- CuMoO4-III [P-1], Ge substituting for O (next to 2 Cu and 1 Mo), 1 in 16: PBEsol+U (remark: not the ground state) N(E) within ~0.4 eV of E_F 0.066 states/eV per atom, total magnetic moment per cell 0.000 Bohr magnetons, maximum spin magnetic moment on a single atom 0.001 Bohr magnetons
- V3W [Fm-3m]: SG4 N(E) within ~0.4 eV of E_F 1.370 states/eV per atom
- NiAs-type PtSn [P63/mmc], Ge substituting for Sn, 25% Ge: r2SCAN+rVV10 N(E) within ~0.4 eV of E_F 0.364 states/eV per atom
- Mn7VB8 [Cc, monoclinic], large pair separation: r2SCAN N(E) within ~0.4 eV of E_F 0.409 states/eV per atom, spin polarization ratio near the Fermi energy 16.88 %, total magnetic moment per cell 29.67 Bohr magnetons, maximum spin magnetic moment on a single atom 2.337 Bohr magnetons, defect–defect interaction energy (negative if attractive) -0.043 eV
- Pt3Pd3GeSi2 [P3, trigonal], neutral Ge on the Pt site, supercell of 27 atoms: v2-sregTM N(E) within ~0.4 eV of E_F 0.260 states/eV per atom
- Mn4AlC2As [P-6m2, hexagonal], Zn on the As site, sublattice concentration 1/4: AM05 N(E) within ~0.4 eV of E_F 0.698 states/eV per atom, spin polarization ratio near the Fermi energy -19.00 %, maximum spin magnetic moment on a single atom 2.177 Bohr magnetons
- RuPd7 [Fm-3m, cubic], neutral O interstitial, supercell of 32 atoms: LDA N(E) within ~0.4 eV of E_F 1.569 states/eV per atom
- α-SnO [P4/nmm, tetragonal], Y on the Sn site, sublattice concentration 1/16: r2SCAN+D3(BJ) N(E) within ~0.4 eV of E_F 0.109 states/eV per atom
- Ti3Pt2PdZnIn2 [Amm2, orthorhombic], neutral vacant Pt site, supercell of 27 atoms: HSE06 N(E) within ~0.4 eV of E_F 0.540 states/eV per atom
- Sn2Si4CGe5 [R3, rhombohedral], neutral O interstitial, supercell of 24 atoms: rVV10 N(E) within ~0.4 eV of E_F 0.122 states/eV per atom
- Y6As2Sb3Bi [P-1, triclinic], Ge on the Sb site (site 2 of 2), sublattice concentration 1/12: r2SCAN N(E) within ~0.4 eV of E_F 0.149 states/eV per atom
- NbVGe2Sb2 [P4mm, tetragonal], neutral vanadium on the Nb site, supercell of 24 atoms: rev-vdW-DF2 N(E) within ~0.4 eV of E_F 0.352 states/eV per atom
- SrPd2Bi2 [P-1, triclinic]: HSE06 N(E) within ~0.4 eV of E_F 0.385 states/eV per atom
- Ta5GaB2 [Fmmm, orthorhombic], neutral Ga on the Ta site (3-fold site), supercell of 32 atoms: HSE06 N(E) within ~0.4 eV of E_F 0.352 states/eV per atom
- AsP [P3m1, trigonal]: LDA N(E) within ~0.4 eV of E_F 0.155 states/eV per atom
- ZrIr5 [P2/m]: r2SCAN N(E) within ~0.4 eV of E_F 0.794 states/eV per atom, G_H 175.6 GPa, aggregate Young's modulus Y (VRH) 442.9 GPa, Hill-averaged Poisson ratio 0.261, longitudinal wave velocity of the polycrystalline aggregate 5.309 km/s, shear sound speed (polycrystalline) 3.019 km/s
- Y3PbC [Pm-3m, cubic], Bi on the Pb site, sublattice concentration 1/8: r2SCAN+SOC N(E) within ~0.4 eV of E_F 0.444 states/eV per atom
- Nb2Mo6C3N5 [P3m1], W substituting for Mo (site 2 of 6), 5.56% W: SCAN N(E) within ~0.4 eV of E_F 0.318 states/eV per atom
- rhombohedral LaNiO3, Sc on the Ni site, 12.5% Sc doping: PBEsol N(E) within ~0.4 eV of E_F 0.303 states/eV per atom, spin polarization ratio near the Fermi energy -5.11 %, total magnetic moment per cell 0.956 Bohr magnetons, maximum spin magnetic moment on a single atom 0.140 Bohr magnetons
- Pt4Cu2Al9 [P3m1, trigonal], neutral vacant Pt site (site 3 of 4), supercell of 45 atoms: rev-vdW-DF2 N(E) within ~0.4 eV of E_F 0.219 states/eV per atom
- AlB2-type CrB2, Be on the Cr site, sublattice concentration 1/8: HISS N(E) within ~0.4 eV of E_F 0.130 states/eV per atom, spin polarization ratio near the Fermi energy 15.63 %, total magnetic moment per cell 16.61 Bohr magnetons, maximum spin magnetic moment on a single atom 2.636 Bohr magnetons
- NbWCrN3 [Cm], Fe substituting for Cr, 1 in 4: HSE06 N(E) within ~0.4 eV of E_F 0.041 states/eV per atom, total magnetic moment per cell 0.041 Bohr magnetons, maximum spin magnetic moment on a single atom 3.332 Bohr magnetons
- ordered TaWS0.5Se3.5 [P3m1, trigonal]: r2SCAN+rVV10 N(E) within ~0.4 eV of E_F 0.346 states/eV per atom
- CaPdAlSi2 [I-4m2]: AM05 N(E) within ~0.4 eV of E_F 0.213 states/eV per atom
- NbIr8 [I4/mmm, tetragonal]: SCAN N(E) within ~0.4 eV of E_F 0.869 states/eV per atom
- pyrite IrO2, H on the O site, 12.5% H doping: SCAN+rVV10 N(E) within ~0.4 eV of E_F 0.465 states/eV per atom
- CaPtN [P4_2/mmc, tetragonal], neutral vacant N site, supercell of 24 atoms: r2SCAN N(E) within ~0.4 eV of E_F 0.270 states/eV per atom
- Mg2PdBi [P4/mmm, tetragonal], Ag on the Mg site, sublattice concentration 1/16: LDA N(E) within ~0.4 eV of E_F 0.354 states/eV per atom
- MoP [P3m1, trigonal]: OFR2 N(E) within ~0.4 eV of E_F 0.416 states/eV per atom
- Co4Si5 [P2_1/m, monoclinic]: OFR2 N(E) within ~0.4 eV of E_F 0.347 states/eV per atom
- Ni3AlZn2Ga [C2/m, monoclinic]: BLYP N(E) within ~0.4 eV of E_F 0.467 states/eV per atom
- Zr2WTi2C5 [R3m, rhombohedral], P on the C site (next to 3 Ti and 3 W), sublattice concentration 1/20: PBEsol N(E) within ~0.4 eV of E_F 0.211 states/eV per atom